First-principles data

crystal  space group  case  method  calculated band gap [eV]
CaLaPt4In2  P-6m2, no. 187  (11-20)-oriented surface, thickness t = 11.5 Å  PBEsol  0.00
Mn2AsSb  P-6m2, no. 187  (11-20)-oriented surface, thickness t = 5.6 Å  HSE06  0.00
Na2TlPO4  I-42m, no. 121  (100)-oriented surface, thickness t = 11.2 Å  PBEsol+D3(BJ)  2.47
Ir3Ni  P4/mmm, no. 123  (110)-oriented surface, thickness t = 5.7 Å  HISS  0.00
LiCaGaF6  P312, no. 149  (11-20)-oriented surface, thickness t = 7.6 Å  PBEsol+D3(BJ)  5.36
Ba3Zn2Ge4  C2/m, no. 12  (110)-oriented surface, thickness t = 8.2 Å  HSE06  0.00
NbAu2  I4/mmm, no. 139  -  HSE06  0.00
Ga3AlPSb3  P3m1, no. 156  (11-20)-oriented surface, thickness t = 4.2 Å  r2SCAN  1.74
Ni3Ge  Pmmn, no. 59  (100)-oriented surface, thickness t = 8.1 Å  HSE06  0.00
Li14Mn2O9  P-3, no. 147  -  HSE12s  4.44
W3Au  Pm-3n, no. 223  -  HSE06  0.00
BaCa2MgSi2O8  P-3, no. 147  -  CAM-B3LYP  10.22